Computed values

| Compound | Symmetry | Theory | Magnetization M [μB per atom] |
|---|---|---|---|
| MnCoPtNi5 | Pmmm | PBE | 1.06 |